DFT results

cubic Li3Bi (space group Fm-3m), substitutional Cd impurity at the Li site (next to 4 Bi and 4 Li), 1 in 24; SevenNet-0 (machine-learned potential); energy of substitution 1.0 eV
CeIr2P2 (space group P4/nmm), (100) surface, 8.2 Å film; GGA-PBEsol; average nearest-neighbor distance 2.458 Å; film thickness t from the outermost nuclear positions 6.639 Å; closest atom–atom distance 2.290 Å
(10-10) K2PtF6 surface (space group P-3m1), 15.3 Å film; GGA-PBE; average nearest-neighbor distance 2.162 Å; film thickness t from the outermost nuclear positions 13.55 Å; closest atom–atom distance 1.953 Å
(100) AuCu surface (space group Pmmn), 8.4 Å film; GGA-PBEsol; average DOS within approximately ±0.2 eV of the Fermi level 0.334 states/eV per atom